crystal; space group; system; functional; remark; result
orthorhombic ZrSi₂; Cmcm; vacancy-mediated Mg diffusion, Si-site substitution with a V_Si partner, c < a < b setting, rich conditions bounded by elemental references or zero vacancy formation energy, other phases neglected; DFT (r2SCAN); "this method missed its lab check; diffusion in real samples may be far faster"; "activation energy of diffusion with equilibrium vacancies (Zr-rich) 1.36 eV; activation energy of diffusion with equilibrium vacancies (Si-rich) 2.15 eV"
cubic AlRh; Pm3̄m; vacancy-mediated Ru diffusion, begun from Ru on an Al site and an Al vacancy, lowest pair configuration with Ru relocated to an Rh site; DFT (r2SCAN); -; "Bader charge of Ru (at the transition state) 0.13 e; magnetic moment of Ru (at the transition state) 1.93 μB; relaxation volume (at the transition state) 4.9 Å³; shortest Ru-Rh distance (at the transition state) 2.61 Å; shortest Ru-Al distance (at the transition state) 2.87 Å"
bilayer of GaSe-type GaInS2 (S-Ga-In-S from the bottom) on HfSe2 in AbC CbbC stacking; -; stacking listed bottom to top, anions in uppercase, layers strained to a common in-plane lattice constant; r2SCAN+rVV10; not checked against measurements; "energy relative to AbC AccA stacking 74.89 meV per unit cell; interlayer spacing between the facing atomic planes 3.772 Å; electrostatic potential step (vacuum above minus below) -273.4 mV"
clean Co(0001); -; "C atom (in CH3; bonded to 3 H, and to 3 Co of the surface; one of 3 alike) of the adsorbed product of the step AlMe* → Al* + Me* (earlier: AlMe3 monomer dissociates at its bond to Me, then the fragment gives Me to the face), surface concentration Γ = 1.19 nm⁻²"; r2SCAN ΔSCF on r2SCAN+rVV10 geometries; "its lab check passed, but had no case like this; the product may have lower forms"; core-level C 1s binding energy (from the Fermi level, calibrated to one measured line) 283.88 eV
clean Al(111); -; Cl atom (bonded to Al of the surface) of the adsorbed product of the step WCl5 → WCl4* + Cl*, surface concentration Γ = 0.91 nm⁻²; PBEsol ΔSCF on r2SCAN+rVV10 geometries; "not checked against measurements; the product may have lower forms"; core-level Cl 2p3/2 binding-energy shift (relative to Cl bonded to H in gaseous HCl, after adding the adsorbate-free surface's work function) -5.18 eV
gaseous MoO2(acac)Cl; -; acac: acetylacetonate; ωB97X-D3(BJ); -; dipole moment 7.76 D
ligand-exchange pathway from Al(C₂H₅)₃ + SiCl(CH₃)₃ to Al(C₂H₅)₂Cl + Si(CH₂CH₃)(CH₃)₃ in the gas phase; -; -; ωB97X-D3(BJ); -; "reaction entropy at 298 K and 1 bar 5.6 J/(mol K); zero-point contribution to the reaction enthalpy 3.9 kJ/mol"
surface-hydroxylated m-HfO₂(1̄11) (2.3 OH_t and 2.3 OH_br per nm²); -; "Si atom (in H3OSi; bonded to 2 H and O, and to 2 O of the surface) of the adsorbed product of the step O-SiH2(NEt2)* + H2O → O-SiH2(OH)* + HNEt2 (earlier: SiH2(NEt2)2 binds at O-H and loses NEt2 as HNEt2), surface concentration Γ = 0.76 nm⁻²"; r2SCAN on r2SCAN+rVV10 geometries; the product may have lower forms; "Bader charge of Si (ground state) 3.01 e; Bader charge of Si (with the core hole, counting its charge) 2.70 e; adsorbate's gain of Bader electrons with the core hole (which overstates the charge transfer) 0.49"